formula & case & method & remark & result \\
\hline
Si$_{0.5}$Ge$_{0.5}$(100)-(2×1) slab with every dimer atom bonded to a single F & etch step (*Ge)GeF3 → *GeF + GeF2(g) (GeF2 leaving; once the site has reacted with 2 F2), 1.22 nm^2 surface supercell & r2SCAN+rVV10 & one random arrangement of the alloy & new Ge–F bond length in the product 1.78 angstrom \\
Si(100)-(2×1), with one F on each dimer atom & etch step (*Si)2GeF2 + HF(g) → (*Si)GeF3 + *SiH (HF breaking the Ge-Si back bond; once the site has reacted with 1 F2; Ge in place of the reacting Si atom), 1.18 nm² cell & r2SCAN+rVV10 & - & new Ge–F bond length in the product 1.70 angstrom; new Si–H bond length in the product 1.49 angstrom \\
H-covered Ge(110) with one adatom bound to each topmost Ge & etch step (*Ge)(*GeH)GeF2 + HF(g) → (*Ge)GeF3 + *GeH2 (HF breaking the Ge-Ge chain bond; once the site has reacted with 1 HF), supercell cross-section 1.36 nm² & r2SCAN+rVV10 & - & new Ge-F bond length in the product 1.75 angstrom; new Ge-H bond length in the product 1.53 angstrom \\